Within DFT-r2SCAN, RbYbO2 (space group R-3m) is found to have an elastic constant (C11) of 200 GPa, an elastic constant (C12) of 53.4 GPa, an elastic constant (C13) of 37.6 GPa, an elastic constant (C33) of 167 GPa, an elastic constant (C44) of 35.6 GPa and an elastic constant (C14) of 6.2 GPa.
LaNi2PtB (space group Imma) was studied in DFT-r2SCAN, where its elastic constant (C11) equals 235 GPa, its elastic constant (C12) equals 89.0 GPa, its elastic constant (C13) equals 118 GPa, its elastic constant (C22) equals 182 GPa, its elastic constant (C23) equals 108 GPa and its elastic constant (C33) equals 217 GPa.
C9H14Br5Cu2N (space group P-1) was studied in r²SCAN+rVV10, where its elastic constant (C24) equals -1.2 GPa, its elastic constant (C25) equals -1.0 GPa, its elastic constant (C26) equals -0.8 GPa, its elastic constant (C34) equals -2.4 GPa, its elastic constant (C35) equals -0.1 GPa and its elastic constant (C36) equals -0.7 GPa.
Cu2NiF5 (space group Cmcm) was studied in r²SCAN+U, where its elastic constant (C44) equals 19.7 GPa, its elastic constant (C55) equals 14.4 GPa and its elastic constant (C66) equals 8.6 GPa.
Within DFT-r2SCAN, Rb2Na4P6O18·6H2O (space group P-1) is found to have an elastic constant (C11) of 43.7 GPa, an elastic constant (C12) of 19.6 GPa, an elastic constant (C13) of 18.4 GPa, an elastic constant (C22) of 33.6 GPa, an elastic constant (C23) of 18.9 GPa and an elastic constant (C33) of 56.7 GPa.
Cs2Bi2US6 (space group C2/m) was studied in r²SCAN+rVV10, where its elastic constant (C46) equals 5.4 GPa.
CaLaMg10 (space group Pmmm) was studied in DFT-r2SCAN, where its elastic constant (C44) equals 21.0 GPa, its elastic constant (C55) equals 27.9 GPa and its elastic constant (C66) equals 28.8 GPa.
CsCrBr3 (space group C2/c) was studied in r²SCAN+U+rVV10, where its elastic constant (C44) equals 3.1 GPa, its elastic constant (C55) equals 6.1 GPa, its elastic constant (C66) equals 12.0 GPa, its elastic constant (C15) equals 0.9 GPa, its elastic constant (C25) equals -0.2 GPa and its elastic constant (C35) equals -3.8 GPa.